| Crystal | Space group | Theory | Result |
|---|---|---|---|
| triclinic C₇H₇N₂NdO₈ | P-1, No. 2 | r2SCAN+rVV10 | elastic stiffness constant C24 2.5 GPa; elastic stiffness constant C25 10.7 GPa; elastic stiffness constant C26 -8.7 GPa; elastic stiffness constant C34 -3.5 GPa; elastic stiffness constant C35 5.7 GPa; elastic stiffness constant C36 -4.9 GPa |
| triclinic Pd₂PtSn₈ | P-1, No. 2 | r2SCAN | Bader volume averaged over Pd sites 20.7 Å³; Bader volume averaged over Pt sites 25.6 Å³; Bader volume averaged over Sn sites 25.7 Å³ |
| Tl3CaCu2F9 | C2 | r2SCAN+U | formation energy per atom -2.38 eV/atom |
| orthorhombic Pd₈Ge₂As | Immm, No. 71 | r2SCAN | Bader volume averaged over Pd sites 15.8 Å³; Bader volume averaged over Ge sites 13.0 Å³; Bader volume averaged over As sites 14.7 Å³ |
| BaCo2Ga9 | P6/mmm | r2SCAN | average Ba Bader charge 1.25 e; average Co Bader charge -0.67 e; average Ga Bader charge 0.01 e |
| La4Bi2N2S | C2/m | r2SCAN+rVV10 | Bader volume averaged over La sites 23.2 Å³; Bader volume averaged over Bi sites 47.7 Å³; Bader volume averaged over N sites 17.1 Å³; Bader volume averaged over S sites 26.6 Å³ |
| Cs2CaH4 | I4/mmm | r2SCAN | absolute value of eQV_zz/h at the calcium nucleus 0.925 MHz; highest ν_NQR(Ca) 0.198 MHz |
| monoclinic Ta₃Rh₇ | C2/m, No. 12 | r2SCAN | Bader volume averaged over Ta sites 12.5 Å³; Bader volume averaged over Rh sites 15.7 Å³ |